Simulation summary

α-cristobalite SiO2(101) with 4.9 single silanols per nm², loss peak (mostly the C-H stretch of CH bonded to two C and Hf) in the infrared difference spectrum (after less before, reacting groups only, field normal to the surface, 20 cm-1 line width) of the step O-Hf(C5H5)2Cl* + H2O → O-Hf(C5H5)2(OH)* + HCl (earlier: HfCp2Cl2 binds at O-H and loses Cl as HCl), 1.6 nm² cell by r2SCAN+rVV10 (remark: not checked against measurements; the product may have lower forms) => IR int. loss (normalized per cell, height-matched single line) 2.0 km/mol
amorphous InGaZnO4 with 6.9 OH per nm², loss peak (mostly the O-H stretch of OH bonded to Ga and In) in the infrared difference spectrum (after less before, reacting groups only, field normal to the surface, 20 cm-1 line width) of the step O-H* + SiH3(NiPr2) → O-SiH3* + HNiPr2, 1.2 nm² cell by r2SCAN+rVV10 (remark: not checked against measurements; one small patch, and a learned potential made the glass; the product may have lower forms) => IR int. loss (normalized per cell, height-matched single line) 23 km/mol